DFT results

Task: estimate the RPBE ΔSCF on r2SCAN+rVV10 geometries result for a surface Ru atom (bonded to H and 9 Ru, and to C of the adsorbate; level with the adsorbate-free surface's top heavy atom; one of 4 alike) beside the adsorbed product of the step ZnEt* → Zn* + Et* (earlier: ZnEt2 dissociates at its bond to Et) on uncovered (0001) face of ruthenium (surface concentration Γ = 0.99 nm⁻²) (remark: its lab check passed, but had no case like this; the product may have lower forms).
Answer: Ru 3d5/2 binding energy (referenced to the Fermi level, calibrated to one measured line) 279.80 eV and Ru 3d5/2 chemical shift referenced to the substrate's own Ru 3d5/2 line -0.20 eV